Simulation summary

FeZr5Sb3 (P6_3/mcm, no. 193), tin incorporated on the antimony sublattice, site fraction 1/12
functional: DFT-PBEsol
density of states within about 0.4 eV of the Fermi energy: 0.726 states/eV per atom
near-EF spin polarization: -2.99 %
net spin magnetization integrated over the cell: 3.897 Bohr magnetons
max. atomic spin moment ms: 1.449 Bohr magnetons

orthorhombic CV2, (001) face, 5.0 Å thick
functional: DFT-r2SCAN
average distance from each atom to its closest neighbor: 1.950 Å
film thickness t from the outermost nuclear positions: 3.490 Å
shortest interatomic distance: 1.916 Å

ZnCd2Te3 (Cc, no. 9)
functional: GW (G0W0 from r2SCAN)
calculated band gap: 1.8 eV

Pt2HfScSr (I-4m2, no. 119), (100) face, 9.1 Å thick
functional: DFT-r2SCAN
WF: 3.4 eV

Ru2Ti5C3 (R-3m, no. 166), neutral antisite ruthenium on the titanium sublattice (site 3 of 3), 40 atoms per supercell
functional: DFT-r2SCAN
density of states within about 0.4 eV of the Fermi energy: 0.512 states/eV per atom

Zr2Co2Au (P4/mbm), neutral Zr vacancy, 30-atom cell
functional: DFT-PBEsol
avg. 1NN radial relaxation around the defect (+ outward, − inward): -0.319 Å
max. displacement of host atoms: 0.382 Å

TlBr (P6_3/mmc, no. 194), (11-20) face, 11.2 Å thick
functional: sX-LDA
calculated band gap: 2.6 eV
experiment: bulk TlBr (CsCl type, Pm-3m): band gap 2.68 eV (indirect)

BiTeSe4 (P-1, no. 2), two-dimensional (2D) nanosheet, number of layers: 3
functional: rVV10
average distance from each atom to its closest neighbor: 2.878 Å
vertical height h between the lowest and highest atoms: 15.58 Å
average interlayer distance d: 6.056 Å